Relaxed structures from a DFT study of the reaction In-O + HF → In-F + H-O of one molecule with one In-O bond in amorphous InGaZnO4

They can include metastable forms, forms that only their symmetry keeps from distorting, and reference structures, such as a clean host or a free molecule. Many lattices were held, and may come from another functional. Learned potentials proposed many of the starting structures, and made any amorphous part.

A cell of the film with the gas or its products, at a minimum along the reaction's path (1 F, 15 Ga, 1 H, 15 In, 60 O and 15 Zn atoms), relaxed in r2SCAN+rVV10:
107
Lattice="10.7623 0.0658 0.0979 0.0632 10.8061 0.1781 0.0955 0.1814 10.9394" pbc="T T T"
In 1.594 4.694 0.165
O 2.968 10.77 0.225
In 9.885 2.061 0.306
O 7.665 8.375 0.265
O 3.363 2.539 0.527
O 8.603 0.347 0.69
O 6.047 2.037 0.873
O 0.181 9.064 0.861
Ga 4.288 0.963 1.041
O 0.172 6.411 0.999
Ga 9.515 5.28 1.133
In 3.687 6.927 1.052
O 10.637 3.762 1.393
O 5.477 10.327 1.574
O 2.864 5.047 1.788
O 0.085 0.989 1.913
F 6.172 4.507 1.851
Zn 7.555 7.453 1.913
In 1.693 10.292 1.858
H 5.778 5.865 1.969
O 5.588 6.848 2.163
O 2.435 8.209 2.248
O 3.129 0.886 2.547
Zn 3.431 3.143 2.482
O 8.293 3.152 2.649
O 8.685 6.071 2.607
Zn 0.249 7.657 2.562
Ga 6.627 2.322 2.655
In 9.088 10.745 2.891
O 7.607 8.979 3.16
In 10.694 2.694 3.418
Zn 6.04 10.116 3.415
O 5.032 2.637 3.504
O 7.231 0.794 3.605
Zn 2.17 5.237 3.635
Ga 8.275 4.682 3.753
O 1.875 3.283 3.893
O 10.062 9.079 3.96
Zn 5.49 6.59 4.109
Ga 3.202 0.243 4.243
O 1.018 6.675 4.189
Zn 2.541 8.203 4.193
O 1.676 10.047 4.213
O 4.025 5.365 4.32
O 9.863 1.036 4.527
O 4.526 9.703 4.457
O 9.842 4.235 4.619
O 6.774 5.045 4.761
Ga 8.277 8.57 4.846
Zn 5.359 3.638 5.108
Ga 10.83 10.263 5.332
O 8.884 6.936 5.449
O 6.351 7.859 5.392
Zn 7.997 1.125 5.501
O 3.226 1.096 5.791
Zn 2.36 2.816 5.767
Ga 10.686 6.761 5.778
O 3.445 7.762 5.804
Zn 3.763 5.73 6.132
O 8.665 9.901 6.119
Ga 4.965 8.96 6.16
O 6.578 2.376 6.333
Zn 9.776 3.889 6.485
In 7.191 6.208 6.541
O 4.025 3.542 6.615
O 0.575 8.172 6.612
O 6.001 10.422 6.788
O 0.621 10.654 6.946
O 0.865 3.065 7.016
In 4.846 1.397 7.106
O 8.96 2.149 7.132
O 10.577 5.605 7.205
O 5.297 5.939 7.435
O 8.134 4.746 7.716
O 2.553 5.721 7.654
In 2.455 7.782 7.703
In 10.663 1.434 8.046
Ga 7.5 2.998 7.974
O 4.36 8.695 8.042
In 7.618 9.77 7.999
Ga 1.163 4.555 8.14
Ga 10.803 9.293 8.208
O 7.512 7.608 8.27
In 4.307 4.391 8.6
O 3.58 1.032 8.667
O 5.917 3.061 8.982
In 9.236 6.105 9.01
O 9.454 10.41 8.965
In 5.583 7.255 9.118
O 1.682 9.128 9.145
O 2.468 3.732 9.366
O 10.234 7.888 9.457
Zn 3.571 9.96 9.49
O 6.529 10.617 9.637
O 10.857 4.892 9.745
O 0.713 1.591 9.825
O 8.346 2.751 9.914
Ga 2.582 1.876 9.988
O 5.137 5.546 10.267
O 2.427 6.816 10.36
Zn 7.231 1.232 10.478
Ga 0.915 7.899 10.598
O 4.778 8.469 10.658
In 6.662 4.112 10.779
O 8.262 5.527 10.815
Zn 9.347 9.655 10.844
Ga 6.22 9.531 11.129

A cell of the film after the reaction (1 F, 15 Ga, 1 H, 15 In, 60 O and 15 Zn atoms), relaxed in r2SCAN+rVV10:
107
Lattice="10.7623 0.0658 0.0979 0.0632 10.8061 0.1781 0.0955 0.1814 10.9394" pbc="T T T"
In 9.967 1.928 0.231
In 1.483 4.696 0.182
O 7.547 8.352 0.28
O 2.827 10.688 0.27
O 3.596 2.437 0.491
O 8.603 0.32 0.666
O 6.484 2.337 0.832
In 3.703 6.853 0.968
O 10.808 8.983 1.016
Ga 4.103 0.777 1.085
O 10.8 6.294 1.078
Ga 9.329 5.06 1.288
O 10.643 3.623 1.357
O 5.612 10.536 1.529
O 2.85 4.97 1.768
O 0.11 0.898 1.878
F 6.021 4.988 1.878
In 1.602 10.116 1.901
Zn 7.378 7.582 2.004
O 2.531 8.181 2.184
O 5.354 7.389 2.429
Zn 3.473 3.095 2.479
O 3.05 0.87 2.608
Ga 6.81 2.569 2.62
O 8.334 3.652 2.598
O 8.707 6.321 2.628
Zn 10.601 7.521 2.664
H 5.024 8.169 2.928
In 9.132 10.698 2.865
O 7.57 9.147 3.199
In 10.755 2.631 3.391
O 5.17 2.772 3.421
Zn 6.11 10.441 3.452
O 7.377 1.035 3.559
Zn 2.064 5.143 3.602
Zn 5.455 5.812 3.585
O 1.906 3.189 3.887
Ga 8.452 5.02 3.958
O 10.014 9.001 3.976
O 0.959 6.634 4.117
Zn 2.452 8.056 4.101
O 1.647 9.924 4.238
Ga 3.153 0.113 4.26
O 4.612 9.7 4.338
O 3.884 5.161 4.363
O 9.936 0.975 4.464
O 10.028 4.297 4.561
O 6.788 4.973 4.795
Ga 8.209 8.557 4.864
Zn 5.386 3.457 5.21
O 8.872 6.816 5.323
Ga 10.801 10.18 5.394
Zn 8.079 1.153 5.464
O 6.466 7.9 5.471
O 3.428 7.765 5.72
O 3.26 1.024 5.775
Zn 2.372 2.744 5.787
Ga 10.683 6.774 5.752
Zn 3.843 5.795 6.096
Ga 4.993 8.91 6.053
O 8.705 9.898 6.107
O 6.553 2.296 6.434
Zn 9.908 3.942 6.433
In 7.146 6.228 6.548
O 0.521 8.232 6.549
O 4.041 3.432 6.679
O 6 10.376 6.727
O 9.001 2.252 6.841
O 0.907 3.045 7.043
O 0.56 10.708 6.994
In 4.841 1.278 7.145
O 10.651 5.646 7.189
O 5.284 5.939 7.456
O 2.6 5.715 7.63
In 2.421 7.78 7.631
O 8.188 4.779 7.651
Ga 7.598 3.012 7.941
O 4.311 8.705 7.966
In 7.602 9.757 7.958
In 10.472 1.487 8.091
Ga 1.225 4.537 8.129
Ga 10.796 9.315 8.229
O 7.495 7.607 8.294
In 4.323 4.38 8.58
O 3.674 0.968 8.768
In 9.255 6.039 9.029
O 9.408 10.357 8.967
O 6.076 3.26 9.06
In 5.542 7.351 9.075
O 1.652 9.059 9.138
O 2.516 3.737 9.424
O 10.194 7.853 9.442
O 8.726 2.388 9.47
Zn 3.47 9.902 9.516
O 6.559 10.696 9.592
O 10.857 4.8 9.681
O 0.8 1.528 9.764
Ga 2.622 1.877 9.981
O 4.972 5.721 10.295
Zn 7.283 1.357 10.402
O 2.338 6.787 10.381
Ga 0.812 7.803 10.637
O 4.736 8.566 10.635
O 8.267 5.375 10.798
Zn 9.255 9.595 10.829
In 6.458 4.352 10.869
Ga 6.193 9.633 11.071

A cell of the film after the gas was taken out (15 Ga, 15 In, 60 O and 15 Zn atoms), relaxed in r2SCAN+rVV10:
105
Lattice="10.7623 0.0658 0.0979 0.0632 10.8061 0.1781 0.0955 0.1814 10.9394" pbc="T T T"
In 1.624 4.672 0.167
O 2.948 10.75 0.234
In 9.903 2.037 0.282
O 7.675 8.396 0.274
O 3.2 2.531 0.551
O 8.579 0.376 0.696
O 5.91 2.103 0.826
O 0.178 9.024 0.867
Ga 4.217 0.974 1.026
O 0.235 6.353 0.993
In 3.813 6.857 1.109
Ga 9.521 5.302 1.154
O 10.534 3.716 1.459
O 5.502 10.411 1.56
O 2.855 4.998 1.824
O 0.109 0.945 1.889
Zn 7.435 7.42 1.899
In 1.711 10.219 1.878
O 7.628 3.713 2.163
O 5.584 6.966 2.19
O 2.438 8.163 2.252
Zn 3.347 3.113 2.497
O 3.115 0.883 2.575
Ga 6.513 2.302 2.608
O 8.777 6.198 2.632
Zn 0.21 7.593 2.572
In 9.125 10.686 2.872
O 7.641 9.032 3.159
In 0.045 2.533 3.333
Zn 6.068 10.126 3.385
O 7.297 0.912 3.541
O 4.983 2.738 3.479
Ga 8.154 4.777 3.646
Zn 2.198 5.248 3.662
O 1.869 3.288 3.962
Zn 5.471 6.557 4.011
O 10.085 9.029 3.973
O 1.001 6.638 4.205
Zn 2.565 8.163 4.178
O 1.694 10.015 4.237
Ga 3.204 0.221 4.271
O 4.009 5.346 4.39
O 9.892 0.978 4.507
O 9.541 3.922 4.487
O 4.584 9.748 4.471
O 6.735 5.079 4.771
Ga 8.266 8.552 4.848
Zn 5.338 3.656 5.13
O 6.375 7.859 5.39
Ga 10.836 10.201 5.361
Zn 8.024 1.148 5.49
O 8.892 6.916 5.453
O 3.255 1.099 5.806
Zn 2.393 2.812 5.827
Ga 10.694 6.813 5.799
O 3.471 7.783 5.799
O 8.688 9.895 6.11
Zn 3.802 5.747 6.191
Ga 5.01 8.965 6.156
O 6.573 2.4 6.311
Zn 9.749 3.913 6.399
In 7.179 6.222 6.546
O 0.595 8.204 6.62
O 4.041 3.538 6.676
O 6.044 10.438 6.787
O 0.834 3.076 6.981
O 0.644 10.656 6.96
In 4.876 1.393 7.127
O 8.939 2.148 7.123
O 10.588 5.582 7.162
O 5.315 5.929 7.515
O 8.157 4.754 7.693
O 2.554 5.746 7.676
In 2.503 7.805 7.7
In 10.643 1.444 8.012
Ga 7.496 3.023 7.961
O 4.421 8.683 8.036
In 7.644 9.772 8.006
Ga 1.179 4.551 8.12
O 7.547 7.606 8.28
Ga 10.85 9.302 8.252
O 3.624 1.011 8.7
In 4.356 4.372 8.671
O 5.967 3.057 9.02
In 9.272 6.107 8.992
O 9.478 10.399 8.98
In 5.636 7.251 9.177
O 1.736 9.114 9.168
O 2.486 3.714 9.33
O 10.307 7.861 9.457
Zn 3.634 9.933 9.518
O 0.12 4.798 9.645
O 6.548 10.632 9.639
O 0.704 1.573 9.784
O 8.364 2.783 9.945
Ga 2.555 1.853 9.96
O 5.222 5.513 10.365
O 2.511 6.792 10.416
Zn 7.189 1.282 10.468
Ga 0.981 7.866 10.621
O 4.798 8.493 10.656
O 8.297 5.617 10.814
In 6.787 4.144 10.895
Zn 9.354 9.655 10.861
Ga 6.234 9.555 11.147

A cell of the film after the reaction (1 F, 15 Ga, 1 H, 15 In, 60 O and 15 Zn atoms), relaxed in r2SCAN+rVV10:
107
Lattice="10.7623 0.0658 0.0979 0.0632 10.8061 0.1781 0.0955 0.1814 10.9394" pbc="T T T"
In 1.519 4.746 0.171
In 9.96 1.98 0.284
O 7.601 8.372 0.344
O 2.799 10.663 0.409
O 3.519 2.444 0.527
O 8.596 0.377 0.73
O 6.396 2.436 0.898
O 0.096 6.276 1.025
In 3.986 6.662 0.98
O 0.121 8.94 1.033
Ga 4.095 0.804 1.108
Ga 9.387 5.122 1.283
O 10.645 3.672 1.4
O 5.684 10.673 1.478
O 5.904 5.754 1.667
O 2.856 4.912 1.766
O 0.091 0.971 1.947
Zn 7.188 7.367 1.962
In 1.558 10.209 2.046
O 2.811 8.322 2.258
H 3.736 8.662 2.338
F 5.292 8.099 2.362
Zn 3.367 3.043 2.504
O 8.267 3.659 2.629
O 8.749 6.322 2.644
O 3.174 0.961 2.729
Ga 6.797 2.51 2.68
Zn 10.462 7.554 2.72
In 9.071 10.736 2.932
O 7.646 9.067 3.169
Zn 6.052 10.125 3.341
O 5.197 3.195 3.418
Zn 5.344 5.277 3.42
In 10.724 2.675 3.456
O 7.233 0.985 3.646
Zn 2.002 5.193 3.559
O 1.899 3.259 3.941
Ga 8.44 5.032 3.968
O 10.042 9.072 4.016
O 3.726 5.922 4.145
O 0.939 6.724 4.109
Zn 2.592 7.932 4.194
O 1.682 9.981 4.28
Ga 3.167 0.179 4.4
O 9.891 1.004 4.508
O 4.618 9.814 4.499
O 10.013 4.319 4.597
O 6.796 4.951 4.84
Ga 8.229 8.581 4.885
Zn 5.538 3.353 5.346
O 8.9 6.839 5.326
Ga 10.806 10.205 5.449
Zn 8.039 1.096 5.541
O 6.524 7.965 5.535
Zn 2.389 2.833 5.846
Ga 10.707 6.839 5.782
O 3.377 1.174 5.872
O 3.436 7.912 5.883
Zn 3.859 5.841 6.027
Ga 5.046 8.935 6.118
O 8.77 9.897 6.162
O 4.016 3.783 6.475
Zn 9.867 3.979 6.475
In 7.17 6.248 6.537
O 6.494 2.26 6.611
O 0.54 8.282 6.605
O 6.139 10.36 6.784
O 8.96 2.266 6.885
O 0.595 10.758 7.042
O 0.892 3.087 7.069
O 10.651 5.688 7.203
In 4.912 1.088 7.329
O 5.299 6.039 7.414
O 2.606 5.789 7.645
O 8.204 4.799 7.672
In 2.477 7.838 7.728
In 7.701 9.743 8.046
In 10.465 1.529 8.129
Ga 7.608 3.05 8.053
Ga 1.243 4.603 8.125
O 4.365 8.83 8.063
O 7.571 7.602 8.337
Ga 10.846 9.354 8.291
In 4.374 4.42 8.509
O 3.681 0.954 8.899
In 9.274 6.101 9.044
In 5.58 7.401 9.053
O 9.471 10.391 9.055
O 6.093 3.324 9.155
O 1.685 9.101 9.222
O 2.561 3.767 9.379
O 8.733 2.399 9.53
O 10.252 7.891 9.521
O 0.136 4.796 9.6
O 6.594 10.731 9.627
Zn 3.489 9.874 9.697
O 0.794 1.564 9.815
Ga 2.596 1.946 10.004
O 4.952 5.72 10.151
Zn 7.234 1.429 10.49
O 2.437 6.86 10.522
Ga 0.883 7.847 10.713
O 4.803 8.547 10.685
O 8.319 5.38 10.804
Zn 9.295 9.618 10.93
In 6.434 4.505 11.019
Ga 6.245 9.637 11.116

A cell of the film with the gas or its products, at a minimum along the reaction's path (1 F, 15 Ga, 1 H, 15 In, 60 O and 15 Zn atoms), relaxed in r2SCAN+rVV10:
107
Lattice="11.1948 -0.2622 -0.1347 -0.2633 10.8024 -0.077 -0.1299 -0.0784 10.6733" pbc="T T T"
O 1.124 3.975 -0.036
O 5.067 0.614 0.104
O -0.142 10.027 0.138
O 10.187 1.864 0.174
O 7.843 10.18 0.249
O 7.167 2.748 0.328
O 3.878 3.071 0.337
O 3.774 6.363 0.315
Zn 8.306 6.295 0.593
Ga 5.553 6.074 0.705
Ga 3.224 8.128 0.677
Zn 8.4 1.258 0.768
Zn 2.716 4.758 0.825
Ga 0.154 7.418 0.804
Zn 6.309 9.076 0.788
Ga 9.452 9.446 0.844
O 9.595 7.647 0.943
Zn 0.444 1.045 0.978
In 10.534 3.888 1.088
In 3.428 1.103 1.385
O 6.77 7.265 1.616
O 4.633 8.785 1.644
O 1.697 8.002 1.661
O 5.628 4.626 1.767
O 8.592 4.787 1.853
Ga 7.226 3.535 2.084
O -0.029 6.038 2.092
O 8.504 1.956 2.581
O 9.521 10.078 2.603
O 0.961 1.185 2.835
O 2.552 4.761 2.794
O 2.993 10.462 2.789
O 11.018 3.255 3.01
O 3.382 2.33 3.238
Zn 10.26 1.275 3.277
O 6.178 2.782 3.443
In 1.614 6.672 3.376
Ga 4.304 9.143 3.441
Ga 1.598 3.086 3.468
Zn 9.743 5.464 3.456
Ga 6.914 7.101 3.467
Zn 1.194 10.195 3.502
In 4.595 4.182 3.562
O 8.715 7.2 3.876
Ga 9.671 8.798 3.927
O 0.294 8.592 4.09
O 6.158 5.651 4.318
O 3.181 7.827 4.26
O 5.274 -0.158 4.45
O 5.826 8.276 4.381
Ga 3.871 0.997 4.499
In 7.792 2.146 4.601
O 8.902 4.241 4.781
O 0.584 5.94 5.049
O 9.887 1.579 5.214
O 2.318 0.053 5.325
O 1.318 3.097 5.342
O 3.728 4.814 5.388
Zn 10.542 3.426 5.459
O 9.43 9.544 5.595
In 4.345 6.884 5.794
In 7.393 5.128 5.909
Zn 0.306 7.702 5.902
O 7.63 0.573 6.009
In 6.066 9.752 5.991
O 4.09 1.95 6.063
O 6.677 3.13 6.224
In 1.785 4.872 6.493
Ga 2.551 9.648 6.564
Ga 9.558 0.456 6.727
O 9.918 6.916 6.733
In 2.074 1.728 6.782
O 4.223 8.914 6.826
In 4.715 3.743 7.013
O 5.608 5.802 7.137
O 7.112 8.262 7.091
Ga 8.961 8.421 7.06
O 2.669 6.579 7.197
O 1.036 8.886 7.342
Ga 6.986 1.744 7.497
O -0.104 4.313 7.51
O 8.168 5.057 7.828
O 0.252 1.245 7.875
O 2.75 3.465 7.937
O 8.78 1.872 7.97
O 2.891 0.147 8.051
O 6.261 0.126 8.134
O 9.19 9.942 8.128
H 7.93 5.917 8.231
In 10.221 5.716 8.409
Zn 6.135 7.081 8.497
Zn 1.952 7.475 8.648
O 5.872 2.909 8.674
In 10.499 2.611 8.899
Zn 7.392 9.775 8.917
In 4.3 10.073 8.987
In 0.721 10.349 9
F 8.661 7.295 9.069
Zn 7.518 4.001 9.48
O 5.75 8.612 9.587
Zn 2.286 2.779 9.661
O 0.446 6.928 9.736
O 2.67 8.912 9.785
O 9.479 4.354 9.903
O 6.636 5.741 10.004
Ga 5.332 2.306 10.345
O 1.877 1.032 10.478

A cell of the film after the reaction (1 F, 15 Ga, 1 H, 15 In, 60 O and 15 Zn atoms), relaxed in r2SCAN+rVV10:
107
Lattice="11.1948 -0.2622 -0.1347 -0.2633 10.8024 -0.077 -0.1299 -0.0784 10.6733" pbc="T T T"
O 1.131 3.955 -0.001
O 5.061 0.571 0.073
O -0.159 10.048 0.116
O 10.183 1.873 0.175
O 7.15 2.737 0.331
O 3.755 6.356 0.309
O 7.833 10.197 0.257
O 3.899 3.045 0.351
Zn 8.296 6.287 0.603
Ga 5.535 6.081 0.696
Ga 3.2 8.118 0.674
Zn 8.401 1.266 0.788
Zn 2.735 4.74 0.849
Ga 0.136 7.386 0.804
Zn 6.282 9.081 0.757
Ga 9.443 9.45 0.825
O 9.582 7.649 0.903
Zn 0.444 1.05 0.979
In 10.523 3.883 1.124
In 3.443 1.083 1.383
O 6.757 7.277 1.595
O 4.612 8.777 1.632
O 1.677 7.972 1.657
O 5.603 4.645 1.775
O 8.562 4.788 1.866
Ga 7.191 3.543 2.075
O -0.06 6.043 2.127
O 8.513 1.979 2.586
O 9.532 10.091 2.58
O 0.954 1.192 2.839
O 2.551 4.764 2.814
O 2.967 10.443 2.774
O 11.028 3.263 3.043
O 3.384 2.327 3.237
Zn 10.262 1.284 3.286
O 6.167 2.781 3.435
Zn 9.679 5.506 3.439
In 1.601 6.671 3.405
Ga 6.885 7.126 3.446
Ga 4.278 9.139 3.435
Ga 1.609 3.084 3.483
Zn 1.177 10.196 3.502
In 4.597 4.193 3.584
O 8.688 7.241 3.855
Ga 9.671 8.819 3.907
O 0.284 8.578 4.085
O 6.152 5.675 4.312
O 3.166 7.832 4.297
O 5.257 -0.145 4.425
O 5.805 8.302 4.352
Ga 3.862 1.009 4.508
In 7.804 2.193 4.598
O 8.9 4.291 4.791
O 0.603 5.937 5.101
O 9.9 1.632 5.212
O 2.305 0.058 5.319
O 1.344 3.115 5.361
Zn 10.582 3.494 5.408
O 3.744 4.832 5.416
O 9.482 9.588 5.572
In 4.371 6.896 5.84
In 7.395 5.208 5.92
Zn 0.245 7.689 5.912
O 7.649 0.59 5.994
In 6.056 9.781 5.961
O 4.088 1.948 6.075
O 6.667 3.139 6.194
Ga 2.526 9.625 6.537
In 1.8 4.881 6.551
Ga 9.581 0.502 6.714
O 9.816 6.911 6.7
In 2.075 1.726 6.793
O 4.216 8.934 6.812
In 4.73 3.75 7.018
O 7.099 8.238 6.962
Ga 8.926 8.469 6.997
O 5.687 5.794 7.145
O 2.745 6.549 7.273
O 1.022 8.852 7.33
Ga 6.976 1.749 7.469
H 8.615 3.76 7.498
O -0.103 4.351 7.539
O 8.285 4.662 7.74
O 0.246 1.241 7.886
O 8.799 1.984 7.913
O 2.881 0.119 8.037
O 2.763 3.45 7.958
O 6.255 0.135 8.109
O 9.127 9.975 8.093
In 10.081 5.752 8.415
Zn 6.415 7.035 8.496
O 5.87 2.892 8.665
Zn 1.911 7.439 8.661
In 10.555 2.64 8.931
Zn 7.378 9.816 8.93
In 4.307 10.011 8.944
F 8.55 7.272 9.019
In 0.759 10.337 9.011
Zn 7.499 4.027 9.525
O 5.808 8.599 9.541
Zn 2.307 2.776 9.682
O 0.374 6.936 9.714
O 2.652 8.899 9.777
O 9.477 4.384 9.959
O 6.636 5.716 10.023
Ga 5.333 2.26 10.32
O 1.882 1.028 10.484

A cell of the film with the gas or its products, at a minimum along the reaction's path (1 F, 15 Ga, 1 H, 15 In, 60 O and 15 Zn atoms), relaxed in r2SCAN+rVV10:
107
Lattice="10.9419 -0.1545 -0.3054 -0.1543 10.8275 0.1585 -0.3011 0.157 10.7519" pbc="T T T"
Zn 6.957 0.82 -0.063
In 5.371 5.439 0.114
O 7.417 9.773 0.07
O 1.734 9.274 0.462
O 0.377 3.504 0.581
Zn 5.628 8.606 0.64
In 10.209 1.24 0.853
O 1.721 6.051 0.91
O 8.787 7.283 0.919
Ga 2.945 10.76 0.999
O 2.997 1.897 1.249
O 4.342 7.043 1.155
O 10.016 10.04 1.349
O 4.651 10.219 1.286
O 6.323 1.801 1.454
Ga 4.723 2.748 1.469
O 9.122 3.089 1.54
Ga 8.449 9.08 1.528
O 4.873 4.514 2.166
In 0.615 8.923 2.368
O 6.788 8.945 2.455
In 0.1 4.067 2.604
In 3.09 6.011 2.582
Zn 7.803 2.462 2.744
Ga 8.96 6.586 2.651
In 5.843 0.011 2.817
O 2.137 10.477 2.773
O 0.291 1.826 2.992
In 2.387 1.691 3.25
O 10.402 5.668 3.228
O 7.25 6.285 3.239
O 9.693 8.261 3.17
O 2.028 7.686 3.29
O 2.124 4.212 3.413
O 4.513 1.676 3.451
O 7.667 0.658 3.572
Ga 5.893 4.995 3.679
Ga 6.31 7.883 3.899
O 4.85 6.631 4.007
F 9.971 3.399 4.116
O 6.988 3.569 4.082
Zn 2.928 9.174 4.131
O 4.84 9.408 4.46
In 10.624 1.47 4.786
Zn 10.355 8.773 4.951
In 5.632 2.355 5.089
O 4.66 4.257 5.166
Zn 10.249 5.833 5.189
O 1.909 1.956 5.261
O 9.637 10.452 5.255
Ga 8.101 0.284 5.422
H -0.092 3.954 5.5
In 2.544 4.033 5.527
O 7.226 8.195 5.471
O 1.47 9.505 5.489
O 8.761 2.042 5.685
Zn 4.268 6.677 5.813
O 6.253 0.496 5.862
O 8.479 5.351 6.03
O 0.452 4.429 6.177
O 10.599 7.377 6.282
Ga 4.993 9.769 6.343
O 2.551 5.989 6.403
Ga 8.275 3.586 6.513
Ga 7.478 6.803 6.626
In 1.867 0.319 6.709
O 3.852 8.262 6.878
O 3.919 0.199 7.005
O 6.545 3.074 7.042
In 1.724 7.928 7.032
Zn 5.211 4.455 7.211
O 5.757 6.287 7.195
O 0.27 1.554 7.289
O 8.302 0.168 7.498
O 3.531 3.522 7.515
Zn 6.7 1.225 7.737
Zn 0.241 3.425 7.844
O 5.959 9.24 7.891
O 9.298 3.325 8.093
Zn 9.65 1.272 8.329
Zn 2.652 5.22 8.266
O 8.189 7.293 8.28
Zn 10.191 7.311 8.318
O 1.456 9.662 8.335
Ga 4.999 7.702 8.506
In 7.812 9.369 8.904
O 1.109 6.85 8.974
Ga 3.935 10.617 8.982
O 5.447 1.083 9.143
Zn 4.028 2.498 9.075
O 1.386 4.097 9.207
O 3.854 6.33 9.223
O 9.857 9.013 9.27
O 2.837 0.855 9.74
O 3.983 8.954 9.68
O 9.64 5.647 9.822
Ga 0.415 10.169 9.782
O 0.147 1.098 10.114
O 8.414 1.637 10.059
Ga 7.907 6.578 10.085
O 6.176 7.431 10.069
In 8.668 3.723 10.158
O 7.02 4.953 10.321
Zn 1.56 2.531 10.423
Ga 0.487 5.331 10.35
O 4.267 3.685 10.516
In 2.483 7.656 10.462

A cell of the film after the reaction (1 F, 15 Ga, 1 H, 15 In, 60 O and 15 Zn atoms), relaxed in r2SCAN+rVV10:
107
Lattice="10.9419 -0.1545 -0.3054 -0.1543 10.8275 0.1585 -0.3011 0.157 10.7519" pbc="T T T"
Zn 6.942 0.812 -0.068
In 5.391 5.448 0.134
O 7.421 9.775 0.058
O 1.73 9.267 0.468
O 0.36 3.502 0.603
Zn 5.633 8.61 0.63
In 10.207 1.236 0.882
O 1.74 6.055 0.894
O 8.801 7.308 0.879
Ga 2.933 10.756 1.015
O 4.351 7.047 1.16
O 2.989 1.901 1.27
O 10.03 10.031 1.32
O 4.635 10.206 1.294
O 6.301 1.786 1.454
Ga 4.712 2.748 1.463
Ga 8.449 9.093 1.527
O 9.119 3.071 1.58
O 4.855 4.509 2.165
In 0.601 8.91 2.389
O 6.777 8.931 2.435
In 0.088 4.051 2.646
In 3.088 6.009 2.578
Ga 8.94 6.6 2.603
Zn 7.787 2.419 2.748
In 5.826 -0.006 2.823
O 2.119 10.474 2.783
O 0.274 1.843 3.031
O 10.406 5.707 3.132
O 7.237 6.267 3.189
O 9.649 8.279 3.155
In 2.375 1.679 3.267
O 2.03 7.681 3.291
O 2.128 4.224 3.431
O 7.677 0.602 3.543
O 4.5 1.648 3.476
Ga 5.888 4.983 3.671
Ga 6.32 7.867 3.881
O 4.857 6.62 4.013
O 6.97 3.55 4.053
Zn 2.924 9.166 4.137
F 10.109 3.541 4.269
O 4.84 9.384 4.466
In 10.611 1.579 4.835
Zn 10.266 8.732 4.979
In 5.64 2.341 5.093
Zn 10.151 5.618 5.087
O 4.668 4.246 5.17
O 1.911 1.966 5.279
O 9.69 10.482 5.26
Ga 8.121 0.258 5.398
O 7.295 8.171 5.422
In 2.563 4.006 5.526
O 1.467 9.492 5.492
O 8.703 2.047 5.625
O 6.265 0.473 5.844
Zn 4.272 6.7 5.811
O 8.418 5.311 6.016
O 10.609 7.265 6.202
Ga 4.979 9.774 6.343
O 0.543 4.6 6.383
Ga 8.264 3.556 6.536
O 2.587 5.981 6.459
Ga 7.478 6.799 6.61
In 1.837 0.312 6.683
H 1.045 5.376 6.719
O 3.844 8.269 6.885
O 3.905 0.207 6.994
In 1.713 7.948 7.03
O 6.531 3.044 7.053
Zn 5.228 4.454 7.193
O 5.754 6.291 7.183
O 0.258 1.565 7.303
O 8.308 0.168 7.493
O 3.553 3.507 7.522
Zn 6.68 1.181 7.726
O 5.992 9.205 7.844
Zn 0.229 3.409 7.881
O 9.282 3.299 8.105
Zn 2.734 5.162 8.346
O 8.2 7.275 8.259
Zn 10.196 7.278 8.258
Zn 9.636 1.256 8.367
O 1.496 9.688 8.354
Ga 5.012 7.705 8.501
O 1.12 6.855 8.949
In 7.82 9.356 8.896
Ga 3.865 10.614 8.973
O 5.432 1.044 9.136
Zn 4.063 2.485 9.082
O 1.399 4.089 9.239
O 3.879 6.34 9.246
O 9.873 9.003 9.2
O 3.997 8.958 9.672
O 2.827 0.871 9.769
O 9.647 5.633 9.803
Ga 0.412 10.163 9.79
O 0.137 1.091 10.127
O 8.409 1.638 10.089
Ga 7.921 6.577 10.066
O 6.193 7.437 10.055
In 8.676 3.718 10.19
O 7.035 4.958 10.344
Zn 1.553 2.521 10.439
Ga 0.487 5.323 10.367
O 4.278 3.691 10.51
In 2.491 7.66 10.454
